[r²SCAN+rVV10] bilayer of α-In2Se3 (fourfold side down) on α-In2Se3 (fourfold side up) with its upper layer shifted 5/12 of the cell's long diagonal from AcBbA AbBcA stacking, sites lettered from the bottom, anions in capitals, AcBbA BcCaB is at 1/3 (remark: not checked against measurements; a layer's own planes slip at some shifts, so it may keep its form only by symmetry): ΔE relative to AcBbA BcCaB stacking = 10.07 meV per unit cell, vdW gap d_vdW (atomic plane to atomic plane) = 3.189 Å, potential step (top vacuum minus bottom vacuum) = 0.2 mV